formula	system	functional	remark	result
amorphous indium gallium zinc oxide with an atomic ratio of In:Ga:Zn = 3:1:2	O atom (bonded to 1 In and 3 Zn at 1.99 to 2.11 Å), defect-free quenched configuration #4	LAK on r2SCAN geometries	such values missed their lab check; a learned potential made the glass	quadrupole coupling C_Q of ¹⁷O -2.55 MHz
amorphous InGaZnO4 (cooled at 3 K/ps)	O atom (bonded to 1 Ga and 3 Zn; 3.99 Å from the defect) at an O vacancy holding two H (charge +2; as one H on metal and a hydroxyl; the missing O was bonded to 2 In, 1 Ga and 1 Zn; nearest metals Ga at 1.9 Å, Zn at 2.1 Å, In at 2.3 Å, In at 2.5 Å and Zn at 3.3 Å)	r²SCAN	such values missed their lab check; a learned potential made the glass	quadrupole coupling C_Q of ¹⁷O 2.30 MHz; field-gradient asymmetry η 0.51
amorphous In-Ga-Zn oxide (In:Ga:Zn = 5:1:3)	O atom (bonded to 3 In and 1 Zn; 2.67 Å from the defect) at an O vacancy holding two H (charge 0; as two H on metals; the missing O was bonded to 3 In and 1 Zn; nearest metals In at 1.9 Å, In at 2.5 Å, In at 2.5 Å, Zn at 2.6 Å and In at 3.6 Å)	r²SCAN	such values missed their lab check; a learned potential made the glass	quadrupole coupling C_Q of ¹⁷O -3.15 MHz; field-gradient asymmetry η 0.72
amorphous InZnO_x (In/Zn = 1/1)	O atom (bonded to 2 In and 2 Zn; 3.97 Å from the defect) at an O vacancy holding one H (charge +1; as H on metal; the missing O was bonded to 3 In and 1 Zn; nearest metals In at 2.0 Å, In at 2.3 Å, In at 2.5 Å, Zn at 2.6 Å and Zn at 2.6 Å)	r²SCAN	such values missed their lab check; a learned potential made the glass	quadrupole coupling C_Q of ¹⁷O 2.75 MHz; field-gradient asymmetry η 0.54
amorphous Ga2O3	O atom (bonded to 3 Ga; 3.23 Å from the defect) at interstitial H (charge +1; as a hydroxyl; nearest metals Ga at 2.5 Å, Ga at 2.7 Å, Ga at 2.8 Å, Ga at 2.8 Å and Ga at 2.8 Å)	HSE06 on r2SCAN geometries	such values missed their lab check; a learned potential made the glass	quadrupole coupling C_Q of ¹⁷O 6.77 MHz
amorphous InZnO_x (In/Zn = 1/3)	O atom (bonded to 3 In and 1 Zn; 2.47 Å from the defect) at interstitial H (charge -1; as a hydroxyl; nearest metals Zn at 2.4 Å, In at 2.5 Å, Zn at 2.6 Å, In at 2.6 Å and Zn at 2.8 Å)	r²SCAN	such values missed their lab check; a learned potential made the glass; metals trap two of the electrons, and in HSE06 such forms are almost never as stable as charge +1; includes a lasting rearrangement of the glass	quadrupole coupling C_Q of ¹⁷O 1.16 MHz; field-gradient asymmetry η 0.70
amorphous InZnO_x (In/Zn = 1/2)	O atom (bonded to 2 In and 1 Zn; to 3 In and 1 Zn without the defect; 2.98 Å from the defect) at an O vacancy (charge 0; the missing O was bonded to 3 In and 1 Zn; nearest metals In at 1.2 Å, Zn at 2.1 Å, In at 2.3 Å, In at 3.1 Å and In at 3.2 Å)	r²SCAN	such values missed their lab check; a learned potential made the glass; the structure isn't a minimum in HSE06	quadrupole coupling C_Q of ¹⁷O 5.48 MHz; field-gradient asymmetry η 0.28
amorphous indium gallium zinc oxide with an atomic ratio of In:Ga:Zn = 2:1:3	O atom (bonded to 1 In, 2 Ga and 1 Zn at 1.84 to 2.18 Å), defect-free quenched configuration #2	r²SCAN	such values missed their lab check; a learned potential made the glass	quadrupole coupling C_Q of ¹⁷O 2.44 MHz; field-gradient asymmetry η 0.83